First-principles data

## rutile SnO2, Ru atom occupying a Sn lattice site (Ru_Sn), charge 0, spin 1, about D2h symmetry, nucleus: Ru with 6 O at 1.98 to 2.01 Å, part of the defect and with the most spin
r2SCAN on HSE06 geometries results
remark: not checked against measurements
e²Qq/h for ¹⁰¹Ru: 180 MHz

## bare NiSi(010), in the setting Pnma, whose b is the shortest axis, Si atom (bonded to 2 H and 2 N, and to 2 Ni of the surface) of intact adsorbed SiH2(NEt2)2, coverage 0.44 per nm²
RPBE ΔSCF on r2SCAN+rVV10 geometries results
remark: its lab check passed, but had no case like this; the thin slab distorts; the surface is metastable, as it has a lower form
binding energy of the Si 2p3/2 photoemission line (zero at the Fermi level, calibrated using one measured line): 101.05 eV
ΔBE(Si 2p3/2) vs. the substrate peak: 1.37 eV

## wurtzite GaN [P63mc], interstitial Ir, charge +2, spin 1/2, about Cs symmetry, nucleus: Ga with 4 N at 1.89 to 2.12 Å and 1 Ir at 2.54 Å, 2.54 Å from the atom with the most spin
PBEsol on HSE06 geometries results
remark: this charge is never the stable one; the isotropic part lacks core polarization
Fermi contact term for ⁶⁹Ga: -30.6 MHz
⁶⁹Ga anisotropic hyperfine parameter b (A∥ = a + 2b): 2.86 MHz

## m-ZrO2, La–vacancy complex (La_Zr–V_O), charge +2, spin 1/2, on the O site with 3 Zr at a mean 2.09 Å, about C1 symmetry, nucleus: Zr with 7 O at 2.04 to 2.25 Å, 2.21 Å from the atom with the most spin
DD-PBE0 on HSE06 geometries results
remark: the isotropic part lacks core polarization
b(⁹¹Zr) (axial hf coupling, A∥ = a + 2b): 0.52 MHz

## amorphous phase of In-Ga-Zn-O with 10:1:1 cation stoichiometry, O atom (bonded to 4 In; 3.47 Å from the defect) at interstitial H (charge +1; as a hydroxyl; nearest metals In at 2.4 Å, In at 2.6 Å, In at 2.7 Å, In at 2.8 Å and In at 3.1 Å)
LAK on r2SCAN geometries results
remark: such values missed their lab check; a learned potential made the glass; the sign means little, as η is near 1
¹⁷O QCC (C_Q): -1.24 MHz

## cubic diamond (C), substitutional Ni atom (Ni_C), charge 0, spin 1, about C3v symmetry, nucleus: C with 4 C at 1.52 to 1.55 Å, 3.91 Å from the atom with the most spin, mean of 6 alike
HSE06 hybrid DFT results
isotropic HFCC for ¹³C: 12.3 MHz
¹³C anisotropic hyperfine parameter b (A∥ = a + 2b): 1.75 MHz
net spin within the atom's Voronoi cell: 0.025 electrons
s contribution to the site's PAW-sphere spin magnetisation: 0.004 electrons
p contribution to the site's PAW-sphere spin magnetisation: 0.016 electrons

## ZrSiO4 [I41/amd], F on O's site next to N on O's site, charge -1, spin 1/2, about Cs symmetry, nucleus: Zr with 7 O at 2.15 to 2.32 Å and 1 F at 2.26 Å, with the most spin
DD-PBE0 on HSE06 geometries results
remark: this charge is never the stable one
net spin within the atom's Voronoi cell: 0.731 electrons

## WF6 on alpha-cristobalite SiO2(101) bearing 4.9 surface OCH3 groups per nm², associative (non-dissociative) adsorption at 0.61 nm⁻²
HSE06-D3//r2SCAN+rVV10 results
remark: not checked against measurements
ΔE_ads (negative means binding): -0.36 eV

## decomposition of adsorbed CCCHCHCC to adsorbed CCHCHCC and adsorbed atomic carbon on the Rh(100) surface
r2SCAN+rVV10//rev-vdW-DF2 results
remark: not checked against measurements
surface reaction energy ΔE, each adsorbate in its own cell: -0.11 eV

## amorphous In-Ga oxide (In:Ga = 1:2), O atom (neighbours Ga at 1.78 Å (which has 4 O), In at 1.97 Å (4 O); 2.92 Å from the defect) at an O vacancy (charge 0; the missing O was bonded to 2 In and 1 Ga; nearest metals In at 1.8 Å, Ga at 1.8 Å, In at 2.5 Å, Ga at 3.6 Å and Ga at 3.6 Å), 1 eV broadening, energy scale calibrated to ZnO's measured peak
r2SCAN with a full core hole results
remark: such values missed their lab check; a learned potential made the glass
O K-edge absorption onset at a cross section of 0.25 Mb: 530.20 eV
spectral centroid E_c of the oxygen K-edge absorption in the range 528 to 548 eV: 538.33 eV
oxygen K-edge absorption peak energy (1st of 4 peaks): 530.8 eV
O K-edge NEXAFS peak energy (2nd peak out of 4): 534.4 eV
photon energy at the 3rd of 4 O K-edge absorption maxima: 538.2 eV
X-ray absorption peak energy E_p (O K edge, 4th of 4 peaks): 541.0 eV

## an O vacancy with added H near the interface of amorphous Al2O3 on amorphous SiO2, 2.1 Å into the amorphous Al2O3 from interface 1
HSE06 hybrid DFT results
remark: one site in one model; the defect moves or rebonds away from this site; includes a wider rearrangement of the stack; this method missed its lab check
(+1/-1) charge transition level above the VBM of amorphous Al2O3: 4.27 eV

## In-Ga-O in the amorphous phase (In:Ga at. ratio 2:1), In atom (with a share of the trapped electrons; neighbours O at 2.15, 2.16, 2.21, 2.29 and 2.50 Å; nearest metal In at 3.01 Å; 2.0 Å from the defect) at an O vacancy (charge 0; the missing O was bonded to 3 In and 1 Ga; nearest metals In at 2.0 Å, In at 2.1 Å, In at 2.1 Å, Ga at 2.3 Å and Ga at 4.0 Å)
LAK ΔSCF on r2SCAN geometries results
remark: not checked against measurements; a learned potential made the glass; it may ionize in a larger cell
E_B(In 3d) − ⟨E_B(In 3d, defect-free film)⟩: -0.76 eV